Calculated properties

tetragonal TiNb₂Mn₃ (P4/mmm), -0.5% [100] uniaxial strain
functional: r2SCAN+rVV10
DOS within ~0.2 eV of EF: 0.526 states/eV per atom
spin polarisation in the vicinity of the Fermi level: -47.15 %
largest local magnetic moment (spin contribution): 0.502 μ_B